Calculated properties

| formula | space group | system | theory | remark | lattice thermal conductivity within one 100 nm grain (a) [W/(m K)] | lattice thermal conductivity within one 100 nm grain (b) [W/(m K)] | lattice thermal conductivity within one 100 nm grain (c) [W/(m K)] |
|---|---|---|---|---|---|---|---|
| Y2WO6 (yttrium oxytungstate) | P212121, No. 19 | 300 K | r²SCAN | - | 2.4 | 2.2 | 2.2 |
| CaY2Te4 | Imma, No. 74 | 300 K | r²SCAN+rVV10 | - | 2.6 | 1.8 | 2.3 |
| MgZnS2 | Pmn21 | at 300 K | r²SCAN | - | 8.9 | 5.3 | 7.4 |
| Li2PtO3 (lithium platinate) | C2/m, No. 12 | 300 K | r²SCAN | - | 3.9 | 3.7 | 2.2 |
| olivine-type Ca2GeS4 | - | 300 K | r²SCAN+rVV10 | - | 1.7 | 2.6 | 3.3 |
| Hg2Ge2AsP3 | C2 | at 600 K | r²SCAN | - | 0.67 | 0.62 | 0.65 |
| CaIn2F8 | C2/m, No. 12 | 300 K | r²SCAN | - | 2.3 | 2.2 | 1.7 |
| Sr2YNbO6 (strontium yttrium niobate) | P21/c, No. 14 | 600 K | r²SCAN | - | 1.6 | 1.5 | 1.6 |
| CuV3O8 | P-1 | at 300 K | r²SCAN | - | 5.4 | 4.6 | 3.9 |
| Ba3Mn2S6 | I4/mmm, No. 139 | 300 K | r²SCAN+rVV10 | metallic, and in good metals electrons carry most of the heat; the lattice part leaves out scattering by electrons, so may be too high | 1.9 | 1.9 | 0.84 |
| Ba2HfTiN4 | P4mm | at 300 K | r²SCAN | - | 5.6 | 5.6 | 3.1 |
| Mg2ZnP2 | P3m1, No. 156 | 300 K | r²SCAN | - | 1.8 | 1.8 | 1.1 |
| CaZr2TeO8 | Cmmm | at 300 K | r²SCAN | - | 7.9 | 6.1 | 6.5 |
| Na2BaSi2O6 | P21 | at 300 K | r²SCAN | - | 0.87 | 2.0 | 0.99 |
| NaPr2OsO6 | P21/c | at 300 K | r²SCAN | - | 2.6 | 2.6 | 2.3 |
| RhTaO4 | I41md | at 300 K | r²SCAN | - | 8.0 | 8.0 | 8.6 |
| Ga2CrMoO6 | C2/c, No. 15 | 600 K | r²SCAN+U | - | 5.0 | 6.2 | 8.7 |
| ThP2S6 | P42/m, No. 84 | 600 K | r²SCAN+rVV10 | - | 0.66 | 0.66 | 0.91 |
| GaPSe3S | P1 | at 300 K | r²SCAN+rVV10 | - | 2.4 | 2.4 | 2.9 |
| CaScAlSiO6 | C2, No. 5 | 600 K | r²SCAN | - | 2.5 | 2.5 | 3.8 |
| TiGeTe6 | C2/m, No. 12 | 600 K | r²SCAN+rVV10 | - | 0.20 | 1.6 | 0.33 |
| Cr2O(PO4) | C2/c, No. 15 | 600 K | r²SCAN+U | - | 3.9 | 2.3 | 2.6 |
| Cu2O (cuprous oxide) | I41/amd, No. 141 | 300 K | r²SCAN | - | 3.1 | 3.1 | 0.70 |
| La2Ti2O7 (lanthanum dititanate) | C2/m, No. 12 | 600 K | r²SCAN | - | 2.7 | 1.4 | 1.6 |
| ordered Sr0.5Ca0.5Te | P4/mmm, No. 123 | 300 K | r²SCAN+rVV10 | - | 4.9 | 4.9 | 4.6 |
| KAuSe2 | P4/mbm, No. 127 | 300 K | r²SCAN+rVV10 | - | 0.64 | 0.64 | 6.0 |
| CaHfO3 | R-3 | at 300 K | r²SCAN | - | 6.1 | 6.1 | 4.2 |
| ZrCl3 (zirconium trichloride) | C2/m, No. 12 | 300 K | r²SCAN+rVV10 | - | 2.0 | 2.4 | 0.66 |
| InSe3 | P1, No. 1 | 300 K | r²SCAN+rVV10 | - | 1.7 | 0.53 | 0.78 |
| ordered Ba0.2Sr0.4Ca0.4F2 | I4/mmm, No. 139 | 300 K | r²SCAN | - | 3.4 | 3.4 | 1.9 |
| InTe (indium monotelluride) | P-6m2, No. 187 | 600 K | r²SCAN+rVV10 | - | 2.0 | 2.0 | 0.36 |
| LuMoO4 | C2/c | at 300 K | r²SCAN+U | - | 4.4 | 3.4 | 4.4 |